Computed values

| Formula | System | Theory | Remark | Result |
|---|---|---|---|---|
| gaseous Ta(O)Me3 | name: trimethyloxotantalum | r²SCAN-D4//ωB97X-D3(BJ) | not checked against measurements | IE_v 9.72 eV; adiabatic IE 9.26 eV; electron affinity (adiabatic) 0.11 eV; vertical detachment energy of the anion 0.78 eV |
| gaseous ZrClBr2 | name: dibromochlorozirconium | PBE0-D3(BJ)//ωB97X-D3(BJ) | - | IE_v 7.90 eV |
| gaseous IrS | name: iridium monosulfide | r²SCAN-D4//ωB97X-D3(BJ) | not checked against measurements | IE_v 8.86 eV; adiabatic IE 8.85 eV; VEA 1.95 eV; electron affinity (adiabatic) 1.98 eV; vertical detachment energy of the anion 1.98 eV |
| gaseous BeCl2 | name: beryllium dichloride | PBE0-D3(BJ)//ωB97X-D3(BJ) | not checked against measurements | IE_v 11.84 eV; adiabatic IE 11.85 eV; electron affinity (adiabatic) 0.39 eV; vertical detachment energy of the anion 1.42 eV |
| gaseous AlHCl2 | name: dichlorohydridoaluminium | CCSD(T)//ωB97X-D3(BJ) | - | IE_v 12.02 eV; adiabatic IE 11.17 eV |
| gaseous WCl(OH) | name: chloro(hydroxo)tungsten | r²SCAN-D4//ωB97X-D3(BJ) | not checked against measurements; a ground state's spin is unsure | IE_v 7.12 eV; adiabatic IE 7.06 eV; VEA 0.71 eV; electron affinity (adiabatic) 1.26 eV |
| gaseous SnFI2 | name: fluorodiiodotin | CCSD(T)//ωB97X-D3(BJ) | not checked against measurements | IE_v 8.72 eV; adiabatic IE 8.13 eV; electron affinity (adiabatic) 3.96 eV |
| gaseous Zr(SiH3)Cl3 | name: trichloro(silyl)zirconium | B2GP-PLYP-D3(BJ)//ωB97X-D3(BJ) | not checked against measurements | IE_v 9.51 eV; adiabatic IE 8.87 eV; VEA 1.26 eV; electron affinity (adiabatic) 1.70 eV; vertical detachment energy of the anion 2.09 eV |
| gaseous CF3CF2CHF2 | name: 1,1,1,2,2,3,3-heptafluoropropane | PBE0-D3(BJ)//ωB97X-D3(BJ) | - | IE_v 12.61 eV; adiabatic IE 11.54 eV |
| gaseous Sr(O2CH) | name: (formato)strontium | B2GP-PLYP-D3(BJ)//ωB97X-D3(BJ) | not checked against measurements | IE_v 5.27 eV; adiabatic IE 5.15 eV; VEA 0.73 eV; electron affinity (adiabatic) 0.78 eV; vertical detachment energy of the anion 0.84 eV |
| gaseous IrCp(C2Me2) | name: (2-butyne)(cyclopentadienyl)iridium | r²SCAN-D4//ωB97X-D3(BJ) | not checked against measurements | IE_v 7.40 eV; adiabatic IE 7.01 eV; electron affinity (adiabatic) -0.01 eV; vertical detachment energy of the anion 0.20 eV |
| gaseous HfCp2(OMe)2 | name: bis(cyclopentadienyl)dimethoxohafnium | B2GP-PLYP-D3(BJ)//ωB97X-D3(BJ) | not checked against measurements | IE_v 8.01 eV; adiabatic IE 7.55 eV |